Computed values

PBE gives Se8 Ta1 W3 (P-6m2, no. 187) (remark: doubtful) an electronic DOS in a window of about ±0.4 eV centered on the Fermi energy of 0.202 states/eV per atom.

PBEsol gives a (010) slab of Hf1 Pt1 Si2 (Pmc21, no. 26) (20.4 Å thick film) a work function of 3.48 eV.

PBEsol predicts that a neutral C interstitial in NbMoC2 (P-3m1) (36-atom cell, from the pure elements) has a defect formation energy of 1.12 eV.

PBEsol predicts that Pt substituting for Rh in ThCr2Si2-type BaRh2As2 (I4/mmm) (10% Pt) has an electronic DOS in a window of about ±0.4 eV centered on the Fermi energy of 0.650 states/eV per atom.

PBE gives Hf1 Mn1 Nb2 P2 (Pmn21, no. 31) an electronic DOS in a window of about ±0.4 eV centered on the Fermi energy of 0.542 states/eV per atom, a spin polarization ratio near the Fermi energy of 4.34 % and a maximum local spin moment of 2.329 μB.

TPSS predicts that Co3 Cu3 Nb1 Ta1 (P-6m2, no. 187) has an electronic DOS in a window of about ±0.4 eV centered on the Fermi energy of 0.761 states/eV per atom.

PBE+D3(BJ) predicts that a (100) slab of Al1 Ga1 N2 (P-4m2, no. 115) (4.7 Å thick film) has an ionisation energy of 5.28 eV.

PBE gives a neutral vacancy on the niobium sublattice in C4 Nb1 Ta3 (Cmmm, no. 65) (32-atom supercell, elemental reference states) a defect formation energy of 4.06 eV.

revTPSS predicts that a (100) slab of Ge1 Se2 (Fdd2, no. 43) (9.8 Å thick film) has an ionisation energy of 5.54 eV.

r2SCAN+D3(BJ) predicts that the (010) surface of InAl2As2Sb (Imm2) (8.5 Å film) has an electron affinity χ of 4.10 eV.

In the lab, SiO2 (amorphous) shows an electron affinity of 0.9 eV (298 K). PBE gives a (0001) slab of alpha-quartz SiO2 (5.5 Å thick film) an electron affinity χ of 4.71 eV.

r2SCAN gives a 2D form of S2 Se2 Sn1 Zr1 an electronic DOS in a window of about ±0.4 eV centered on the Fermi energy of 0.114 states/eV per atom.

MACE-MPA-0 (machine-learned potential) predicts that the (0001) surface of A-type Lu2O3 (P-3m1) (5.8 Å film) has a γ_surf of 0.76 J/m².

r2SCAN predicts that a (110) slab of Ni1 W1 (P4/mmm, no. 123) (11.2 Å thick film) (remark: doubtful) has an electronic DOS in a window of about ±0.2 eV centered on the Fermi energy of 0.848 states/eV per atom.

rev-vdW-DF2 gives a (10-10) slab of As1 K1 Sn1 (P63mc, no. 186) (7.1 Å thick film) a γ_surf of 0.62 J/m².

PBE predicts that a (010) slab of C4 Mg3 Ni1 (Immm, no. 71) (6.5 Å thick film) has an electronic DOS in a window of about ±0.2 eV centered on the Fermi energy of 0.400 states/eV per atom.